crystal  space group  functional  volume per atom [Å^3/atom]
aluminum scandium indium nitride Al2ScInN4  R3m, No. 160  PET-OMAD-S (machine-learned potential)  10.1
TiCr2Sn6  C222  SevenNet-l3i5 (machine-learned potential)  21.0